Simulation summary

Formula & Symmetry & System & Theory & Remark & E − E(R3 order, 100% unlike pairs) [meV per atom] \\
\hline
InGa₂AlO₆ & R3 & R3 ordered phase, 42% dissimilar pairs & PBE+D3(BJ) & doubtful: it includes the strain energy of another functional's geometry & 5.399 \\